First-principles data

monoclinic ordered YZrSe1.5S1.5 (space group No. 6); DFT-HSE06 (remark: doubtful); density of states within about 0.2 eV of the Fermi level: 0.231 states/eV per atom
cubic Pb3MgO (space group No. 221); HSEsol+SOC (remark: doubtful); density of states within about 0.2 eV of the Fermi level: 0.248 states/eV per atom
cubic MgScRhPt (space group No. 216); OFR2; density of states within about 0.2 eV of the Fermi level: 0.468 states/eV per atom; mean Fermi velocity: 4.073 10⁵ m/s
orthorhombic Nb4Mo3Ru (space group No. 47), biaxial ε∥ = -1%, (001) plane; r²SCAN-L; density of states within about 0.2 eV of the Fermi level: 0.585 states/eV per atom
rhombohedral IrNiGe2Si2 (space group No. 166); DFT-r2SCAN; density of states within about 0.2 eV of the Fermi level: 0.275 states/eV per atom
monoclinic ZrTi2V6 (space group No. 12), at p = 15 GPa; DFT-r2SCAN; density of states within about 0.2 eV of the Fermi level: 1.375 states/eV per atom
VRh8 (space group I4/mmm); WC; density of states within about 0.2 eV of the Fermi level: 1.105 states/eV per atom
ScPt2Ga7 (space group I4/mmm), +2.4% biaxial strain in the (110) plane, other dimensions held; DFT-r2SCAN; density of states within about 0.2 eV of the Fermi level: 0.264 states/eV per atom; mean in-plane stress, positive in tension: 5.297 GPa
cubic Lu2RuIr (space group No. 225), lattice parameters set to Sc2RuIr values; DFT-PBEsol; density of states within about 0.2 eV of the Fermi level: 0.367 states/eV per atom; mean Fermi velocity: 8.617 10⁵ m/s; shear modulus (Hill average): 100.1 GPa; Young's modulus (Hill average): 264.7 GPa; elastic constant C11: 371.9 GPa; elastic constant C12: 186.4 GPa
monoclinic HfPtSe2Te2 (space group No. 12); MS0; density of states within about 0.2 eV of the Fermi level: 0.214 states/eV per atom
Sc5PdSn4 (space group P4/mmm); r²SCAN+SOC; density of states within about 0.2 eV of the Fermi level: 0.872 states/eV per atom
tetragonal MnCoZn2 (space group No. 123); rVV10; density of states within about 0.2 eV of the Fermi level: 0.767 states/eV per atom; mean Fermi velocity: 3.167 10⁵ m/s; spin polarisation near the Fermi level: -52.40 %; largest spin moment on one atom: 3.153 μB; magnetocrystalline anisotropy (positive for an easy axis): -0.034 meV/atom; magnetocrystalline anisotropy per volume (positive for an easy axis): -0.420 MJ/m³
monoclinic TiPtTe4 (space group No. 10); DFT (LDA); density of states within about 0.2 eV of the Fermi level: 0.649 states/eV per atom
tetragonal Ba2Zn7Tl (space group No. 115); DFT-PBEsol; density of states within about 0.2 eV of the Fermi level: 0.683 states/eV per atom
gray As (space group R-3m), at 0.5 GPa; HSE06+D3(BJ); density of states within about 0.2 eV of the Fermi level: 0.037 states/eV per atom
tetragonal WCo8 (space group No. 139); PBEsol+SOC; density of states within about 0.2 eV of the Fermi level: 1.257 states/eV per atom; largest spin moment on one atom: 1.328 μB; largest orbital moment on one atom, in size: 0.066 μB
cubic Au3PS4 (space group No. 215); DFT-PBEsol; density of states within about 0.2 eV of the Fermi level: 0.156 states/eV per atom; shear modulus (Hill average): 9.51 GPa; Young's modulus (Hill average): 27.47 GPa; elastic constant C11: 90.73 GPa; elastic constant C12: 78.51 GPa; elastic constant C44: 12.79 GPa
tetragonal ordered SrZn2Ge0.5Si1.5 (space group No. 115), biaxial ε∥ = +2%, (001) plane; sX-LDA; density of states within about 0.2 eV of the Fermi level: 0.212 states/eV per atom
rhombohedral Pb2SiC (space group No. 160); r²SCAN+SOC; density of states within about 0.2 eV of the Fermi level: 0.226 states/eV per atom
Ru4Au5 (space group I4/mmm); DFT (LDA); density of states within about 0.2 eV of the Fermi level: 1.089 states/eV per atom
tetragonal MgTiZn (space group No. 129); r²SCAN+rVV10; density of states within about 0.2 eV of the Fermi level: 0.601 states/eV per atom
W2NbS4Te2 (space group P3m1); r²SCAN+D3(BJ); density of states within about 0.2 eV of the Fermi level: 0.381 states/eV per atom
orthorhombic TiTaMo4 (space group No. 65); DFT (LDA); density of states within about 0.2 eV of the Fermi level: 0.581 states/eV per atom
orthorhombic Hf2C3 (space group No. 63); DFT (LDA); density of states within about 0.2 eV of the Fermi level: 0.151 states/eV per atom